{"compound": "KBaBi intermetallic", "space_group": "F-43m", "method": "r2SCAN meta-GGA", "average volume per atom [Å³ per atom]": 48.9}